PET-MAD-S 1.6 (machine-learned potential) gives GaAlSb2 (Cm) (Cm order with 56% unlike pairs) a volume per atom of 29.2 Å³/atom. GGA-PBEsol gives orthorhombic SrTaNb2O6 (Amm2) an electronic density of states near the Fermi level (within about 0.2 eV) of 0.328 states/eV per atom. GGA-PBE gives trigonal Ge5Si3 (P3m1) a volume per atom of 22.5 Å³/atom. SevenNet-l3i5 (machine-learned potential) predicts that tetragonal Cd4SSe3 (P4/mmm) has a volume per atom of 23.1 Å³/atom.